Computed values

At the optB88-vdW//rev-vdW-DF2 level, Si(CH₃)₂(CHCH₂)(ads) → Si(CH₃)₂(ads) + CH₂CH(ads) on Al-terminated theta-CuAl₂(001) (remark: the same calculation in rev-vdW-DF2 missed its lab check) shows an Ea from the adsorbed reactant of 0.85 eV.

According to RPBE//rev-vdW-DF2, the reaction CF3C(O)CC(O)CF2O* → CF2C(O)CC(CF3)O* + O* on Cu(111) has an Ea from the adsorbed reactant of 1.42 eV.

According to RPBE//rev-vdW-DF2, the reaction AlH(iPr-amd)* → AlH* + iPr-amd* on Al/Ni-terminated NiAl(110) (iPr-amd: N,N'-diisopropylacetamidinate) (remark: the saddle has no imaginary mode on a rigid slab) has an Ea from the adsorbed reactant of 2.51 eV.

According to rev-vdW-DF2, the reaction Si2* → 2 Si* on Si-terminated NiSi2(111) (remark: this method missed its lab check; an adsorbate's atoms are at most weakly bonded to each other) has an Ea from the adsorbed reactant of 0.05 eV.

According to r2SCAN+rVV10//rev-vdW-DF2, the reaction SiHOC(CH3)(CHC(CH3)(O))* → SiOC(CH3)(CHC(CH3)(O))* + H* on Co/Si-terminated CoSi(100) (remark: the same calculation in rev-vdW-DF2 missed its lab check; the slab's lower magnetic state isn't used) has an Ea from the adsorbed reactant of 0.51 eV.

According to optB88-vdW//rev-vdW-DF2, the reaction C2H4* → CH2CH* + H* on Rh(111) precovered with 6.0 CH3C per nm² (1.01 nm² cell) (remark: the same calculation in rev-vdW-DF2 missed its lab check on clean surfaces' barriers) has an Ea from the adsorbed reactant of 0.71 eV, a reverse reaction barrier with respect to separately adsorbed products of 0.69 eV and a transition-state energy relative to that on the clean surface, both referenced to the gas phase of 0.48 eV.

According to rev-vdW-DF2, the reaction ZrCp2* → Zr(Cp)* + (Cp)* on Si-terminated ZrSi2(021) (axes c < a < b) (remark: this method missed its lab check; DFT didn't follow the whole path) has an Ea from the adsorbed reactant of 1.26 eV.

According to optB88-vdW//rev-vdW-DF2, the surface reaction W(CO)₅_ads → W(CO)₄_ads + CO_ads over W(110) (remark: the same calculation in rev-vdW-DF2 missed its lab check) has an Ea from the adsorbed reactant of 0.17 eV.

At the RPBE//rev-vdW-DF2 level, the reaction Si(CH3)2* → SiCH3* + CH3* on Co(0001) shows an Ea from the adsorbed reactant of 0.69 eV.

According to optB88-vdW//rev-vdW-DF2, the surface reaction AlCl(ads) → Al(ads) + Cl(ads) on Ir(111) (remark: the same calculation in rev-vdW-DF2 missed its lab check) has an Ea from the adsorbed reactant of 1.29 eV and an ETS relative to the gas-phase reactant of -2.21 eV.

According to RPBE//rev-vdW-DF2, OH* → H* + O* on Al-terminated Al₃Ti(110) has an Ea from the adsorbed reactant of 0.75 eV.

According to r2SCAN+rVV10//rev-vdW-DF2, the reaction SiCl3N(C(CH3)(NCH3))(CH3)* → Me-amd* + SiCl3* on Ni-terminated δ-Ni2Si(100) (axes b < a < c) (Me-amd: N,N'-dimethylacetamidinate) (remark: the same calculation in rev-vdW-DF2 missed its lab check; a lower, chelated state may have been missed; DFT didn't follow the whole path; further bonds break past the saddle) has an Ea from the adsorbed reactant of 0.36 eV.